Computed values

Formula & Space group & System & Method & Remark & Result \\
\hline
PtNi6CuAl8 & Pmmm & -1.5% uniaxial strain along [001], other dimensions held & LDA & - & electronic density of states near the Fermi level (within about 0.4 eV) 0.336 states/eV per atom; total energy per atom referenced to zero strain 1.831 meV atom⁻¹; uniaxial stress (+ tensile, − compressive) -3.354 GPa \\
WSe3 & P6/mmm & - & r²SCAN & - & electronic density of states near the Fermi level (within about 0.4 eV) 0.671 states/eV per atom; relative energy vs. the P4/ncc polymorph 313.4 meV atom⁻¹ \\
Si$_4$Ti$_3$Zr & No. 11 & - & r²SCAN & doubtful: the average over energy may be far from the value at the Fermi level itself, and can even change the other way & electronic density of states near the Fermi level (within about 0.4 eV) 0.361 states/eV per atom \\
CoFe$_3$Ni$_8$ & No. 10 & uniaxially strained by +1.5% along [001] & GGA-PBE & - & electronic density of states near the Fermi level (within about 0.4 eV) 0.823 states/eV per atom; degree of spin polarisation around E$_F$ -56.27 %; maximum local spin moment 2.900 μ_B; total energy per atom referenced to zero strain 1.570 meV atom⁻¹; uniaxial stress (+ tensile, − compressive) 3.029 GPa \\
Ag$_6$AuIn$_4$Ni & No. 8 & - & LDA & - & electronic density of states near the Fermi level (within about 0.4 eV) 0.339 states/eV per atom \\
PdRuSi$_4$ & No. 166 & biaxial ε$_∥$ = -1%, (0001) plane & GGA-PBE & - & electronic density of states near the Fermi level (within about 0.4 eV) 0.340 states/eV per atom; total energy per atom referenced to zero strain 1.888 meV atom⁻¹; mean in-plane stress (negative in compression) -1.908 GPa \\
SnMo3Te8 & Pm & - & optB88-vdW & - & electronic density of states near the Fermi level (within about 0.4 eV) 0.532 states/eV per atom \\
S$_8$VW$_3$ & No. 25 & uniaxially strained by -0.8% along [100] & PBE+D3(BJ) & - & electronic density of states near the Fermi level (within about 0.4 eV) 0.236 states/eV per atom; total energy per atom referenced to zero strain 0.828 meV atom⁻¹; uniaxial stress (+ tensile, − compressive) -1.865 GPa \\
HfZr2N3 & P21/m & - & GGA-PBE & - & electronic density of states near the Fermi level (within about 0.4 eV) 0.312 states/eV per atom \\
Cu$_2$SSe & No. 156 & - & GGA-PBE & - & electronic density of states near the Fermi level (within about 0.4 eV) 0.323 states/eV per atom \\
Co$_7$Ge$_6$Zr$_4$ & No. 229 & biaxial ε$_∥$ = +0.8%, (001) plane & GGA-PBEsol & - & electronic density of states near the Fermi level (within about 0.4 eV) 0.503 states/eV per atom; total energy per atom referenced to zero strain 1.832 meV atom⁻¹; mean in-plane stress (negative in compression) 2.626 GPa \\
C$_2$NbTa & No. 174 & ε$_{biax}$ = -2.4% in the (0001) plane, all other strains zero & GGA-PBEsol & - & electronic density of states near the Fermi level (within about 0.4 eV) 0.503 states/eV per atom; total energy per atom referenced to zero strain 25.13 meV atom⁻¹; mean in-plane stress (negative in compression) -14.96 GPa \\
Al$_2$Be$_2$LiZn & No. 6 & - & GGA-PBEsol & - & electronic density of states near the Fermi level (within about 0.4 eV) 0.214 states/eV per atom \\
AlB$_5$P$_6$ & No. 38 & under 1.5 GPa & LDA & - & electronic density of states near the Fermi level (within about 0.4 eV) 0.082 states/eV per atom \\
NbO$_4$V & No. 31 & uniaxially strained by +1.5% along [010] & GGA-PBE & - & electronic density of states near the Fermi level (within about 0.4 eV) 0.433 states/eV per atom; degree of spin polarisation around E$_F$ 68.88 %; maximum local spin moment 1.663 μ_B \\
Bi$_2$Ga$_2$GeTe$_7$ & No. 156 & under 6 GPa & LDA & doubtful: the average over energy may be far from the value at the Fermi level itself, and can even change the other way & electronic density of states near the Fermi level (within about 0.4 eV) 0.343 states/eV per atom \\
CaCd$_9$Co$_2$ & No. 191 & - & GGA-PBEsol & - & electronic density of states near the Fermi level (within about 0.4 eV) 0.665 states/eV per atom; degree of spin polarisation around E$_F$ -48.00 %; maximum local spin moment 1.336 μ_B \\
vanadium pentasulfide & No. 55 & under 10 GPa & GGA-PBE & - & electronic density of states near the Fermi level (within about 0.4 eV) 0.562 states/eV per atom; degree of spin polarisation around E$_F$ 21.50 %; maximum local spin moment 0.856 μ_B \\
Si3C & P3m1 & at 3 GPa & GFN1-xTB (tight binding) & - & electronic density of states near the Fermi level (within about 0.4 eV) 0.126 states/eV per atom \\
HfTaCN & Pmm2 & - & GGA-PBE & - & electronic density of states near the Fermi level (within about 0.4 eV) 0.614 states/eV per atom \\
Ge$_3$La$_2$Ru$_6$Si & No. 187 & - & r²SCAN & - & electronic density of states near the Fermi level (within about 0.4 eV) 0.826 states/eV per atom \\
H$_2$TiZr & No. 6 & - & GGA-PBE & - & electronic density of states near the Fermi level (within about 0.4 eV) 0.640 states/eV per atom \\
δ-molybdenum mononitride & No. 186 & uniaxially strained by -3% along [0001] & r2SCAN+D3(BJ)-ATM & doubtful: the average over energy may be far from the value at the Fermi level itself, and can even change the other way & electronic density of states near the Fermi level (within about 0.4 eV) 0.348 states/eV per atom \\
HfSi$_8$Ti$_3$ & No. 21 & biaxial ε$_∥$ = -1%, (001) plane & LDA & - & electronic density of states near the Fermi level (within about 0.4 eV) 0.329 states/eV per atom \\
S$_7$SeTaW$_3$ & No. 156 & - & LDA & - & electronic density of states near the Fermi level (within about 0.4 eV) 0.196 states/eV per atom \\
Mo$_2$NbSe$_8$W & No. 25 & biaxial ε$_∥$ = +3%, (010) plane & GFN1-xTB (tight binding) & - & electronic density of states near the Fermi level (within about 0.4 eV) 0.334 states/eV per atom; total energy per atom referenced to zero strain 16.25 meV atom⁻¹; mean in-plane stress (negative in compression) 4.193 GPa \\
IrCuAs2I2 & P21/c & - & PBE+D3(BJ) & - & electronic density of states near the Fermi level (within about 0.4 eV) 0.490 states/eV per atom \\
LiNaO$_8$V$_4$ & No. 216 & - & AM05 & - & electronic density of states near the Fermi level (within about 0.4 eV) 0.648 states/eV per atom; degree of spin polarisation around E$_F$ 76.76 %; maximum local spin moment 1.328 μ_B \\
NbO$_4$Ta & No. 14 & - & vdW-DF-cx & - & electronic density of states near the Fermi level (within about 0.4 eV) 0.745 states/eV per atom \\
C$_3$N$_4$Nb$_5$V$_2$ & No. 44 & biaxial ε$_∥$ = +1.2%, (001) plane & GGA-PBEsol & - & electronic density of states near the Fermi level (within about 0.4 eV) 0.556 states/eV per atom; total energy per atom referenced to zero strain 5.115 meV atom⁻¹; mean in-plane stress (negative in compression) 6.993 GPa \\
C$_6$HfTa$_5$ & No. 12 & - & LDA (VWN) & - & electronic density of states near the Fermi level (within about 0.4 eV) 0.305 states/eV per atom \\
Nb6Zn7 & R-3m & - & LDA & - & electronic density of states near the Fermi level (within about 0.4 eV) 0.640 states/eV per atom \\